First-principles data

amorphous 1:1:4 indium-gallium-zinc oxide, O atom (bonded to 1 Ga and 2 Zn; 4.00 Å from the defect) at an O vacancy (charge +2; the missing O was bonded to 4 Zn; nearest metals Zn at 2.0 Å, Zn at 2.1 Å, Zn at 2.2 Å, Zn at 2.8 Å and Zn at 3.3 Å) / r2SCAN (remark: such values missed their lab check; a learned potential made the glass) / ¹⁷O quadrupole coupling constant (C_Q): 3.97 MHz / asymmetry parameter of the nuclear quadrupole interaction: 0.82
Si(001)-(2×1) with SB steps having rebonded edges and H passivation away from the reaction site, reaction GeCl2(g) → GeCl2* (addition to dangling bonds; the Ge atom bridges the two sites) at the two atoms of the upper terrace's last dimer (bare Si and bare Si), periodic surface cell, 4.73 nm² / r²SCAN+rVV10 / zero-point vibrational energy (ZPVE) correction to the barrier height, measured from the adsorbed state: -0.01 eV / zero-point vibrational energy (ZPVE) correction to the TS energy, relative to the separated reactants: 0.01 eV / change in the product's energy relative to the separated reactants on including ZPE: 0.04 eV
gaseous acetone, C atom (bonded to 3 H and C; one of 2 alike), molecule in isolation / r²SCAN+rVV10 / d(C–H): 1.09 Å / bonded C–C distance: 1.51 Å
bare TiN(100), reaction [C5H7O2]* + TiCl4 → Cl* + [C5H7O2]TiCl3* at a full inhibitor layer of acetylacetone (enol) (bound by Hacac → C5H7O2* + ½ H2; 3.4 per nm²), 1.78 nm² cell / rev-vdW-DF2//r²SCAN+rVV10 (remark: not checked against measurements; in the adsorbed product the ligand only bridges to the surface; other bonds change too) / energy of the adsorbed products relative to the separated reactants: -0.13 eV
ZnInGaO4 (R3m), cadmium on the indium site, each chemical potential set to the energy per atom of the pure element / HSE06 (remark: not checked against measurements) / E_form (EF at midgap): 2.71 eV / most stable charge state with the Fermi level at midgap: -1 e / defect formation energy at the valence band maximum (q = +1): 3.23 eV / defect formation energy at the valence band maximum (q = 0): 3.56 eV / defect formation energy at the valence band maximum (q = -1): 4.23 eV
Sr-doped m-HfO2 (P21/c), 3.12 cat% Sr, with 1.56% compensating O vacancies, in-plane lattice fixed to the polar phase's (111) plane at -2% biaxial strain, most stable orientation of this phase, one Hf31SrO63 special quasirandom structure / r²SCAN+rVV10 (remark: not checked against measurements; the monoclinic phase is strongly distorted) / ΔE relative to the polar Pca2_1 film: 23.0 meV per formula unit
As-doped 4H-SiC (P6₃mc, 1.0×10²¹ cm⁻³, 2.08% of Si sites substituted), periodically repeated neutral dopants, k site coordinated by 4 C, r2SCAN lattice constants of the pristine host, site symmetry 3m, no SOC / TASK on r²SCAN geometries (remark: the same calculation in HSE06 missed its lab check; another form is close in energy, and other methods may prefer it) / calculated electron-induced band gap change in the pristine host (jellium model, equal carrier density): -0.026 eV / optical mass of the pristine host at the same free-electron density with compensating jellium: 0.417 m_e / Drude plasma frequency of the pristine host with the same electron concentration and a uniform compensating background: 1.83 eV
clean Co(0001) single-crystal surface, ordered monolayer of the phosphonic acid C4H11O3P (R-PO(OH)2 → RPO3* + H2, R = butyl), areal density 3.17 nm⁻², 1-molecule supercell / r²SCAN+rVV10 on rev-vdW-DF2 geometries (remark: not checked against measurements) / SAM formation energy per molecule vs the unfunctionalized surface and gas-phase precursor (negative if exothermic): -1.87 eV / substrate workfunction (WF) before SAM deposition: 5.14 eV
CuAl2 (I4/mcm), diffusion of interstitial helium, along the slowest direction, in the (001) plane / r²SCAN + harmonic transition-state theory (remark: not checked against measurements; most of the impurity would be trapped at vacancies, so a measured diffusivity would be lower) / base-10 logarithm of the diffusivity D (m²/s) at 100 °C: -22.0 / base-10 logarithm of the diffusivity D (m²/s) at 400 °C: -14.9 / base-10 logarithm of the diffusivity D (m²/s) at 800 °C: -11.6 / Arrhenius activation energy Ea of diffusion at 400 °C: 1.18 eV / log10 of the diffusion pre-exponential factor D0 (m²/s) at 400 °C: -6.1
first transition state in the aqueous cleavage of the Si-N bond of Si(NH2)3-NHSiH3 (a cluster model of silicon nitride) by water (helped by F⁻), 3 further explicit waters, etchant at 1 mol/L, associative path; at this point: Si-O forms and 2 H transfers / B3LYP-D4/C-PCM / distance between the central Si and the leaving N: 1.753 Å / magnitude of the imaginary wavenumber: 1047 cm⁻¹ / length of the partially formed Si-O bond: 1.874 Å / forming bond–leaving group bond angle: 89 deg
OH-terminated amorphous Al2O3 (7.2 OH nm⁻²), Mo(CO)6 adsorbed on a full inhibitor layer of aniline (bound by aniline + OH* → C6H6N* + H2O; 4.5 per nm²), less one molecule per cell,, A = 1.11 nm², P = 10 Pa / transition-state theory on ωB97M-V//r²SCAN+rVV10 (remark: not checked against measurements; one patch of a glass that a learned potential made; the slab has a lower form; with estimated vibrations) / common logarithm of the fraction of sites occupied by the intact molecule at equilibrium at 250 °C, disregarding reactions: -8.5
*CCHCHC(O)CHC + *O → *CCHC(O)CHCC + *OH on Mo(110) / harmonic transition-state theory on r²SCAN+rVV10//rev-vdW-DF2 (remark: the same calculation in rev-vdW-DF2 missed its lab check on barriers) / log10 of the forward rate coefficient in s⁻¹ per surface site at 200 °C, for unit coverages of the reactants: -7.3 / log10 of the forward rate coefficient in s⁻¹ per surface site at 300 °C, for unit coverages of the reactants: -3.7 / log10 of the forward rate coefficient in s⁻¹ per surface site at 400 °C, for unit coverages of the reactants: -1.2 / log10 of the reverse rate constant in s⁻¹ at 300 °C, per site at unit coverages: 4.7
V2AlC (P6_3/mmc), copper on the aluminum site / RPBE on r²SCAN geometries (remark: not checked against measurements) / heat of solution of copper (references: bulk Cu and bulk Al): 0.82 eV
amorphous 2:2:1 indium-gallium-zinc oxide, O atom (bonded to 2 In and 1 Ga; 3.49 Å from the defect) at interstitial H (charge -1; as H on metal; nearest metals In at 1.7 Å, In at 3.1 Å, In at 3.2 Å, Ga at 3.4 Å and Ga at 3.5 Å) / HSE06 on r²SCAN geometries (remark: such values missed their lab check; a learned potential made the glass; usually not the lowest form at this charge; includes a lasting rearrangement of the glass) / ¹⁷O quadrupole coupling constant (C_Q): 5.74 MHz
dissociation of WH3⁻ into WH2 and H⁻ in the gas phase / ωB97M-V//ωB97X-D3(BJ) (remark: not checked against measurements) / 0 K dissociation energy: 3.04 eV
the gas-phase reaction GaEt3 + HF → GaEt2F + C2H6 / PBE0-D3(BJ) (remark: not checked against measurements; the barrier from the reactants' complex may be much higher) / one-step enthalpic barrier at 298 K, measured from the isolated reactants: 4.4 kJ/mol / entropy of the transition state relative to the separated reactants at 298 K and 1 bar, single step: -142 J/(mol K)
amorphous Si3N4 surface with 4.3 NH2 nm⁻² and 4.3 NH nm⁻², MoCl5 adsorbed on a full inhibitor layer of 1,2,4-triazole (bound by triazole + NH2* → C2H2N3* + NH3; 3.4 per nm²), simulation cell cross-section 1.16 nm² / rev-vdW-DF2//r²SCAN+rVV10 (remark: not checked against measurements; one patch of a glass that a learned potential made; the slab has a lower form) / molecular ΔE_ads (negative for binding): -1.38 eV
complex of CoCl(CO)3 with SiH2ClCH2CHCH2 formed when Co(CH2CHCH2)(CO)3 and SiH2Cl2 exchange ligands in the gas phase, calculated as a singlet / PBE0-D3(BJ)//ωB97X-D3(BJ) (remark: not checked against measurements) / 298 K enthalpy referenced to the isolated reactants: 21.8 kJ/mol
gas-phase dissociative ionization e⁻ + AlMe2(SiCl3) → AlMe(SiCl3) + CH3⁺ + 2 e⁻ / r²SCAN-D4//ωB97X-D3(BJ) (remark: not checked against measurements) / reaction threshold energy from thermochemistry at 0 K: 13.35 eV
protonolysis channel of the gas-phase AlCl3 + (CH3)2NNH2 reaction leading to Al(CH3N(CH3)NH)Cl2 + HCl / ωB97X-D3(BJ) / ΔSr(T = 298 K, P = 1 bar): -21.4 J/(mol K) / change in zero-point energy on reaction: -12.7 kJ/mol
gas-phase ion-pair dissociation e⁻ + BF2I → BFI⁺ + F⁻ + e⁻ / r²SCAN-D4//ωB97X-D3(BJ) (remark: not checked against measurements) / reaction threshold energy from thermochemistry at 0 K: 11.21 eV
W(110) (bare) against a-Si3N4 terminated by NH2 at 4.3 per nm² and NH at 4.3 per nm², initial uptake of tetrakis(dimethylamido)hafnium after the inhibitor 2,2,6,6-tetramethyl-3,5-heptanedione (enol) (100 Pa; a layer with a one-molecule gap in each cell wherever it stays), under 10 Pa of precursor / transition-state theory on optB88-vdW//r²SCAN+rVV10 (no better than guessing on published processes) (remark: r2SCAN+rVV10 missed its lab check on sticking probabilities; first steps on ideal surfaces, not a film's selectivity; one patch of a glass that a learned potential made; the slab has a lower form; this approach missed its lab check on selectivity; uptake on W(110) may be too high) / lg of the substrate-to-substrate uptake rate ratio, W(110) divided by Si3N4, T = 150 °C: 10.3 / lg of the substrate-to-substrate uptake rate ratio, W(110) divided by Si3N4, T = 250 °C: 10.6 / lg of the substrate-to-substrate uptake rate ratio, W(110) divided by Si3N4, T = 350 °C: 10.8
wurtzite GaN with Ca on 16.7% of the cation sites and Zr on 16.7% of the cation sites, stress-free, one quasi-random Ga32Ca8Zr8N48 cell, lowest unconstrained path found for polarization reversal in 48 formula units / HSE06 on r²SCAN+rVV10 geometries / calculated energy band gap (at the transition state): 2.77 eV
layered hexagonal AlN co-doped with 8.33 cat% Mg and 8.33 cat% Ti, held flat, lattice-matched in plane to wurtzite (0001), biaxially strained by -3%, one SQS supercell (Al40Mg4Ti4N48) / r²SCAN+rVV10 (remark: not checked against measurements) / total energy difference with respect to the wurtzite-phase film: 567.0 meV per formula unit